Computed values

formula; space group; case; method; remark; result
cubic AgCa2Sn; #225; -; r2SCAN; -; "density of states within about 0.2 eV of the Fermi level 0.404 states/eV per atom; mean Fermi velocity 5.884 10⁵ m/s; shear modulus (Hill average) 19.24 GPa; Young's modulus (Hill average) 50.31 GPa; elastic constant C11 53.69 GPa; elastic constant C12 38.53 GPa"
rock-salt AsIn; -; [110] axis strained uniaxially by -1.5%; HSE06; -; "density of states within about 0.2 eV of the Fermi level 0.477 states/eV per atom; mean Fermi velocity 8.878 10⁵ m/s; energy relative to the unstrained cell 1.329 meV/atom; uniaxial stress, positive in tension -1.207 GPa"
trigonal Hf2S5TeW; #156; -; r²SCAN+D3(BJ); -; density of states within about 0.2 eV of the Fermi level 0.381 states/eV per atom
tetragonal CuIrPt4; #97; -; MS-PBEl; -; density of states within about 0.2 eV of the Fermi level 1.127 states/eV per atom
tetragonal AuNiSn; #139; [100] axis strained uniaxially by -1.5%; HSE06; -; "density of states within about 0.2 eV of the Fermi level 0.443 states/eV per atom; energy relative to the unstrained cell 0.969 meV/atom; uniaxial stress, positive in tension -1.218 GPa"
orthorhombic Mo; #70; -; r2SCAN; -; "density of states within about 0.2 eV of the Fermi level 0.690 states/eV per atom; mean Fermi velocity 5.217 10⁵ m/s"
monoclinic PtSSe3Ti; #6; -; LDA; -; density of states within about 0.2 eV of the Fermi level 0.077 states/eV per atom
NbZr3C4; Pmmm; -; SCAN; -; density of states within about 0.2 eV of the Fermi level 0.212 states/eV per atom
hexagonal Ag4CuIn3; #187; at the lattice parameters of AuAg4In3; AM05; doubtful; density of states within about 0.2 eV of the Fermi level 0.383 states/eV per atom
hexagonal S4WZr; #187; -; r²SCAN+SOC; -; density of states within about 0.2 eV of the Fermi level 0.308 states/eV per atom
hexagonal In2IrMg4Ni; #187; -; optB88-vdW; -; density of states within about 0.2 eV of the Fermi level 0.544 states/eV per atom
tetragonal AuMg3Pt2; #123; -; HSE06; -; density of states within about 0.2 eV of the Fermi level 0.210 states/eV per atom